Simulation summary

We ran r2SCAN+rVV10 on a two-dimensional (2D) nanosheet of niobium(IV) selenide (NbSe2) (P6_3/mmc) (1L) and found that its formation energy is -0.91 eV/atom. We ran SevenNet-l3i5 (machine-learned potential) on ordered NbMoSe3Te0.5S0.5 (P3m1) (remark: doubtful: it includes the strain energy of another functional's geometry) and found that its energy of mixing from NbMoSe3Te and NbMoSe3S in the P3m1 structure is 2.205 meV/atom. When Ta substituting for Nb in NbWS4 (P-6m2) (1 in 4) is calculated with PBE+D3(BJ), the lattice constant a is 3.225 Å, the lattice constant c is 12.00 Å, the mean distance from the doped site to its 6 nearest neighbours is 2.446 Å and the change in volume per atom is 0.159 %. We ran PBEsol on B4PN3 (P-43m) and found that its bulk modulus is 290 GPa. We ran MACE-MPA-0+D3(BJ) (machine-learned potential) on BiSb3Te6 (Pm) and found that its lowest optical phonon at the zone centre (negative if imaginary) is 46.19 cm⁻¹. In experiments on undoped BP (F-43m), the band gap is 2.0 eV (298 K). When a neutral P-on-B antisite in BP (I-4m2) (under +1.6% of biaxial strain in the (001) plane, 32-atom cell) is calculated with LDA, the theoretical widest gap near the Fermi level is 0.447 eV and the theoretical gap between filled and empty levels is 0.000 eV. When Yb4S3O (Pm-3m) is calculated with revTPSS (remark: doubtful: the cell and its end members may not have kept one structure), the energy of mixing from YbO and YbS in the Fm-3m structure is 228.5 meV/atom. In the lab, FeBr2 (P-3m1) shows an ordered moment of 4.4 μB (CdI2 type, for Fe, extrapolated to 0 K). When CdI2-type FeBr2 (P-3m1) is calculated with PBE, the density of states within about 0.2 eV of the Fermi level is 0.866 states/eV per atom, the mean Fermi velocity is 1.406 10⁵ m/s, the spin polarisation near the Fermi level is -100 % and the largest spin moment on one atom is 3.383 μB. When a two-dimensional (2D) nanosheet of Nb2CS2 is calculated with LDA, the lattice constant a is 3.222 Å and the height between the outermost atoms is 5.619 Å. We ran PBEsol on a H substitutional on F in CaCrF4 (I4/mcm) (1/16 substitution) and found that its net spin moment of the cell is 16 μB and its largest spin moment on one atom is 3.436 μB. We ran MACE-MPA-0 (machine-learned potential) on ordered In0.5Ga0.25Al0.25As (Pm) and found that its volume is 26.6 Å³/atom. When the (010) surface of CoAuSi2 (Pmc21) (12.0 Å film) is calculated with PBE, the work function is 4.35 eV. We ran LDA on a neutral Ti antisite on the Al site (next to 2 Al, 6 Ga and 4 Ti) in TiGaAl (I4_1md) (24-atom cell, chemical potentials of the pure elements) (remark: doubtful: it includes the strain energy of another functional's geometry) and found that its formation energy is 0.27 eV. We ran PW91 on the (1 0 0) face of Ag3Sb (Pmmn) (12.0 Å thick film) and found that its density of states within about 0.2 eV of the Fermi level is 0.274 states/eV per atom. We ran r2SCAN+D4 on aluminium (Al) (R-3m) and found that its density of states within about 0.4 eV of the Fermi level is 0.203 states/eV per atom. We ran PBEsol on the (11-20) face of copper indium oxide (CuInO2) (P3m1) (8.6 Å thick film) and found that its mean distance to the nearest neighbour is 1.975 Å, its distance between the film's outermost nuclei is 7.293 Å and its shortest distance between two atoms is 1.824 Å.